DFT results

Formula; System; Theory; Remark; Result
clean (110) surface of tungsten; "reaction Hf(MeCp)2Me(OMe) → C14H19HfO* + H* (by C-H scission; Hf(MeCp)2Me(OMe) = methoxo(methyl)bis(methylcyclopentadienyl)hafnium) at a full inhibitor layer of pyridine (bound by pyridine → C5H4N* + ½ H2; 4.7 per nm²), less one molecule per cell,, lateral cell area 1.48 nm², under 10 Pa of gas"; transition-state theory on r2SCAN+rVV10; "not checked against measurements; a product has no bond to the surface, and might desorb; the reference layer relaxed to a lower form; with estimated vibrations"; log10 of the reverse rate constant in s⁻¹ (250 °C) 8.2
bare (001) face of TiSi2 in the C54 structure (Strukturbericht notation); reaction aniline → NHPh* + H* (by N-H scission, with further changes of bonds), lateral cell area 1.57 nm², under 10 Pa of gas; transition-state theory on r2SCAN+rVV10; "this method missed its lab check on sticking probabilities; other bonds change too; the slab has a lower form"; "log10 of the reverse rate constant in s⁻¹ (250 °C) 3.6; log10 of the reaction probability per collision (250 °C) 0.0"
clean (0001) surface of ruthenium; "reaction HfCpCl3 → C5H4Cl3Hf* + H* (by C-H scission; HfCpCl3 = trichloro(cyclopentadienyl)hafnium), lateral cell area 1.01 nm², under 10 Pa of gas"; transition-state theory on rev-vdW-DF2//r2SCAN+rVV10; this method missed its lab check on sticking probabilities; "log10 of the reverse rate constant in s⁻¹ (250 °C) 7.2; log10 of the reaction probability per collision (250 °C) 0.0"
bare TiN(100) slab; "reaction RuO4 → RuO3* + O* at a full inhibitor layer of acetylacetone (enol) (bound by Hacac → C5H7O2* + ½ H2; 3.4 per nm²), less one molecule per cell,, lateral cell area 1.78 nm², under 10 Pa of gas"; transition-state theory on rev-vdW-DF2//r2SCAN+rVV10; "not checked against measurements; from a constrained structure, not a true saddle; other bonds change too; with estimated vibrations"; log10 of the reverse rate constant in s⁻¹ (250 °C) 7.0
a-SiO2 (4.1 OH/nm²); reaction O-H* + GeH4 → O-GeH3* + H2, lateral cell area 1.45 nm², under 10 Pa of gas; transition-state theory on optB88-vdW//r2SCAN+rVV10; "r2SCAN+rVV10 missed its lab check on sticking probabilities; one patch of a glass that a learned potential made; the slab has a lower form"; "log10 of the reverse rate constant in s⁻¹ (250 °C) -5.0; log10 of the reaction probability per collision (250 °C) -15.0"
clean (111) surface of copper; "reaction HfCp(NMe2)3 → C11H22HfN3* + H* (by C-H scission; HfCp(NMe2)3 = (cyclopentadienyl)tris(dimethylamido)hafnium) at a full inhibitor layer of 2,2,6,6-tetramethyl-3,5-heptanedione (enol) (bound by Hthd → C11H19O2* + ½ H2; 1.3 per nm²), less one molecule per cell,, lateral cell area 1.48 nm², under 10 Pa of gas"; transition-state theory on r2SCAN+rVV10; "not checked against measurements; a product has no bond to the surface, and might desorb; the inhibitors move aside, over an unknown barrier; with estimated vibrations"; log10 of the reverse rate constant in s⁻¹ (250 °C) 10.7
amorphous Si3N4 with surface densities of 4.3 NH2 and 4.3 NH per nm²; "reaction N-H* + Ru(EtCp)2 → N-Ru(EtCp)* + EtCpH (Ru(EtCp)2 = bis(ethylcyclopentadienyl)ruthenium) at a full inhibitor layer of HCOOH (bound by HCOOH + NH2* → CHO2* + NH3; 4.3 per nm²), less one molecule per cell,, lateral cell area 1.16 nm², under 10 Pa of gas"; transition-state theory on ωB97M-V//r2SCAN+rVV10; "not checked against measurements; an unconfirmed saddle; its edge-sharing tetrahedra may be unusually reactive; one patch of a glass that a learned potential made; the slab has a lower form; with estimated vibrations"; "log10 of the reverse rate constant in s⁻¹ (250 °C) 2.7; log10 of the reaction probability per collision (250 °C) -26.0"
bare amorphous HfO2; "reaction [C4H9S]* + MoO2Cl2 → Cl* + [C4H9S]MoO2Cl at a full inhibitor layer of butanethiol (bound by BuSH → C4H9S* + H*; 0.8 per nm²), 1.19 nm² cell, gas at 10 Pa"; transition-state theory on HSE06-D3(BJ)//r2SCAN+rVV10; "not checked against measurements; an unconfirmed saddle; in the adsorbed product the ligand only bridges to the surface; one patch of a glass that a learned potential made; with estimated vibrations"; log10 of the reverse rate constant in s⁻¹ (400 °C) 8.0
amorphous Al2O3 with 7.2 OH per nm²; "reaction [C4H4N]* + MoCl5 → Cl* + [C4H4N]MoCl4 at a full inhibitor layer of pyrrole (bound by pyrrole + OH* → C4H4N* + H2O; 2.7 per nm²), less one molecule per cell,, 1.11 nm² cell, gas at 10 Pa"; transition-state theory on rev-vdW-DF2//r2SCAN+rVV10; "not checked against measurements; from a constrained structure, not a true saddle; in the adsorbed product the ligand only bridges to the surface; one patch of a glass that a learned potential made; the slab has a lower form; with estimated vibrations"; log10 of the reverse rate constant in s⁻¹ (400 °C) 11.5
clean (110) surface of molybdenum; reaction Si(nPr)(OMe)3 → Si(nPr)(OMe)2* + OMe* (Si(nPr)(OMe)3 = trimethoxy(propyl)silane), lateral cell area 1.12 nm², under 10 Pa of gas; transition-state theory on optB88-vdW//r2SCAN+rVV10; "r2SCAN+rVV10 missed its lab check on sticking probabilities; a lower path may exist"; "log10 of the reverse rate constant in s⁻¹ (250 °C) 4.7; log10 of the reaction probability per collision (250 °C) 0.0"
a-Ta2O5 (4.7 OH/nm²); reaction O-H* + Mo(PhEt)2 → O-Mo(PhEt)(PhEt·H)* (Mo(PhEt)2 = bis(ethylbenzene)molybdenum), lateral cell area 1.27 nm², under 10 Pa of gas; transition-state theory on HSE06-D3(BJ)//r2SCAN+rVV10; "r2SCAN+rVV10 missed its lab check on sticking probabilities; a lower path may exist; crowded by its periodic images; one patch of a glass that a learned potential made; the path runs on past a lower product; the slab has a lower form"; log10 of the reverse rate constant in s⁻¹ (250 °C) 7.4